DFT results

HISS run on Sc3SnO in Pm-3m finished: computed band gap = 0.00 eV
PBEsol run on RbCrSe2 in I-4m2 finished: elastic constant C12 = 16.19 GPa, elastic constant C13 = 25.39 GPa, elastic constant C33 = 42.47 GPa, elastic constant C44 = 18.35 GPa, largest spin moment on one atom = 2.834 μB, Poisson's ratio (Hill average) = 0.297